Computed values

HSE03 run on (10-10)-oriented ordered Ta1.5Nb1.5Pt surface in R32, rhombohedral, 10.5 Å slab (remark: doubtful: it includes the strain energy of another functional's geometry) finished: surface energy per unit area = 2.73 J/m^2
DFT-PBEsol run on F6K2NaZn, thin (110)-oriented layer, roughly 9 angstroms thick finished: density of states within about 0.2 eV of the Fermi energy = 0.791 states/eV per atom
WC run on (110)-oriented MgSc3Zn surface in Cmcm, orthorhombic, 9.1 Å slab (remark: doubtful: it includes the strain energy of another functional's geometry) finished: surface energy per unit area = 1.29 J/m^2
DFT-r2SCAN run on Al2B3Ga3P8 in P222, orthorhombic finished: lattice parameter a = 5.068 angstrom, cell length b = 5.095 angstrom, lattice constant c = 10.44 angstrom
DFT-r2SCAN run on MoNb3 in P4/mmm, tetragonal finished: density of states within about 0.4 eV of the Fermi energy = 1.102 states/eV per atom
DFT-r2SCAN run on ScCu4In in F-43m, Ni substituting for Cu, 1 in 16 finished: lattice parameter a = 7.005 angstrom, mean distance between the dopant and its 6 nearest neighbours = 2.478 angstrom, change in average atomic volume = -0.407 %
DFT-r2SCAN run on (010)-oriented double perovskite lanthanum zinc titanate surface, 8.4 Å slab finished: EA = 2.60 eV
DFT-HSE06 run on FeCo3Pd2 in P-3m1 (remark: doubtful: it includes the strain energy of another functional's geometry) finished: E_form = -0.11 eV atom⁻¹